crystal, symmetry, system, functional, remark, result
otherwise hydrogen-covered silicon (110) surface, -, "reaction SiH4(g) → SiH3* + H* (dissociative adsorption) at two top atoms that face each other across a trough (bare Si and bare Si), in-plane supercell area 1.25 nm²", transition-state theory on HSE06-D3(BJ)//r2SCAN+rVV10, r2SCAN+rVV10 missed its lab check on barriers; a barrierless path may exist, "log10 of the rate in s⁻¹ per unoccupied site for gas-phase reactant at 1 Torr crossing the barrier at 400 °C 4.7; log10 of the rate in s⁻¹ per unoccupied site for gas-phase reactant at 1 Torr crossing the barrier at 600 °C 4.5; log10 of the rate in s⁻¹ per unoccupied site for gas-phase reactant at 1 Torr crossing the barrier at 800 °C 4.5; log10 of the rate in s⁻¹ per unoccupied site for gas-phase reactant at 1 Torr crossing the barrier at 1000 °C 4.5; log10 of the surface reaction rate constant in s⁻¹, starting from the adsorbed state, at 400 °C 11.0; log10 of the surface reaction rate constant in s⁻¹, starting from the adsorbed state, at 600 °C 11.1"
"initially bare hexagonal La2O3(0001), after replacing 5.8 O per nm² by 2 Cl each", -, 1.20 nm² cell, r2SCAN+rVV10, "a rebuilt layer, which a real surface needn't reach", "Bader charge before modification (mean), lifted surface La bonded to 4 added Cl 2.09 e; ⟨q_Bader⟩ after modification, lifted surface La bonded to 4 added Cl 2.10 e; ⟨d(La–O)⟩ before modification (unbroken back bonds, lifted surface La bound to 4 added Cl) 2.561 Å; average length of the intact La–O back bonds after surface modification (lifted surface La bonded to 4 added Cl) 2.287 Å"
orthorhombic Sb2Se3, Pnma, "S on Se's site, on the 4c site with 3 Sb neighbours at a mean 2.76 Å", HSE06, -, minimum S–Se interatomic distance in charge state +2 2.24 Å; S dopant offset from the lattice site at q = +2 0.89 Å
ruthenium aluminide (RuAl), Pm3̄m, "adsorbed atomic O on the (110) surface, unreconstructed vicinal (5 4 1̄) surface, steps along [11̄1], 10.9 Å terraces, one O per 10.3 Å of step, O at the step bonded to 1 step-edge Al, 1 step-edge Ru and 1 terrace Ru", PBEsol, converged only to about 0.04 eV, work function change relative to the clean surface 0.15 eV
(0001) LaF₃, -, "ligand transfer F* + Ga(CH3)3 → CH3* + GaF(CH3)2, which hands CH3 to a top La atom (originally bonded to 9 F), 1.33 nm² slab cell", r2SCAN+rVV10, not checked against measurements; the ligand ends on another atom, ΔEr from isolated reactants to desorbed products 1.63 eV; product desorption energy 1.08 eV
migration of B atoms through the bulk ruthenium lattice, -, -, PBEsol, the same calculation in r2SCAN missed its lab check, excess energy of B on a substitutional site over the most favorable B configuration there 1.00 eV; energy of the B interstitial relative to the lowest-energy B configuration there 0.00 eV
α-cristobalite SiO₂(101) slab bearing 4.9 single silanols (≡Si-OH) per square nanometer of surface, -, "band of the bend of OH bonded to Hf and Si (one mode per cell) at the reacting site before the step O-HfCl3* + HCOOH → O-HfCl2(O2CH)* + HCl (earlier: HfCl4 binds at O-H and loses Cl as HCl), 1.6 nm² per periodic cell", r2SCAN+rVV10, not checked against measurements, IR intensity per cell with the field normal to the surface 140 km/mol
AsO(C₆H₄O₂)⁻ (aq), -, "trigonal pyramidal, singlet, ligand bound by 2 phenolic O; ligand, in any protonation state: catecholate", B3LYP-D4/C-PCM with 12 explicit outer waters, -, ⟨r(As–O_phenolic)⟩ 1.913 Å; mean bond length ⟨As–O_oxo⟩ 1.705 Å; number of solute–H···OH₂ hydrogen bonds to the outer waters 0.00; number of hydrogen bonds accepted from outer-sphere water molecules 5
Bi on Cu sites at the Σ9 (221)[11̄0] STGB in fcc Cu, -, "GB coverage: 1 Bi/(0.39 nm²), loading: tension along the GB normal, T: 0 K, lateral lattice: fixed, bicrystal: 80 sites, min. width: 5.1 Å, GB spacing: 12 Å", PBEsol, "not checked against measurements; the boundary with Bi gave way in part first, so it may depend much on the loading steps; too small to tell from the scatter between runs", relative change in ideal tensile strength σ_max from the clean-boundary value -8.6 %
Al substituting for Ti at the Σ3 (112)[1-10] symmetric tilt grain boundary in rock-salt TiN, -, A = 0.88 nm² per solute, RPBE, not checked against measurements, "solute-induced change in the work of separation per solute atom in the Rice-Wang model, lowest-energy site on either fracture surface (negative = embrittling) -0.12 eV"
wurtzite InN, P63mc, "Ti on In's site, charge +1", r2SCAN + T-matrix, not checked against measurements; the defect's scattering is probably a little low; a charged defect's resonance can depend on the cell's size, "lowest resonant phonon-scattering frequency, sharp or broad, from the scattering phase shifts 4.7 THz"
"hydroxylated bixbyite In2O3(111), with 3.4 bridging OH per nm²", -, "reaction O-H* + ZrCl4 → O-ZrCl3* + HCl (first ligand exchange), 1.78 nm² cell", r2SCAN+rVV10, not checked against measurements; includes a rearrangement of the surface, adsorption energy prior to reaction (negative values indicate binding) -2.96 eV